1. gas-phase ligand exchange Ni(CH2CHCH2)Cp + SiH2I2 → NiCpI + SiH2ICH2CHCH2: ωB97X-D3(BJ) distance between the newly bonded Ni and I atoms in the first product 2.40 Å, Mayer bond order (MBO) of the newly formed Ni–I bond in the first product 1.12, Hirshfeld partial charge on the Ni atom of the first product 0.20 e, new Si–C bond length in the second product 1.87 Å, Si-C Mayer BO (bond formed, product 2) 1.06, charge on the silicon centre in the second product by Hirshfeld partitioning 0.29 e